compound  case  functional  remark  result
N/Mo(110) at a coverage of 1.2 atoms/nm²  recoil ejection of MoN from the surface, kick along the outward normal to the group MoN as a whole with ligands that it shared with its neighbours, which has 10 Mo-Mo and 3 N-Mo bonds to the surface and whose Mo lies 1.10 Å below the highest atom, 0.84 nm² cell at 0 K  r2SCAN molecular dynamics  this method missed its lab check on differences between elements' cohesive energies; the threshold for a recoil of one of its atoms alone could be quite different  threshold recoil energy (at which the Mo leaves as Mo) 9.08 eV
Cl-substituted a-HfO2 that started with 6.7 OH per nm², with 6.7 Cl per nm² replacing OH  recoil ejection of HfCl from the surface, outward-normal kick to the whole HfCl group incl. shared ligands, 3 Hf-O, 3 Hf-Cl and 1 Cl-Hf bonds to the surface, Hf 3.66 Å below the highest atom, 1.19 nm² cell, 0 K  r2SCAN molecular dynamics  not checked against measurements; may be off, as the trajectory didn't conserve energy well; it passes close to another atom; a learned potential made the glass; the threshold for a recoil of one of its atoms alone could be quite different  threshold kick energy for the Hf to escape as HfCl4 15.2 eV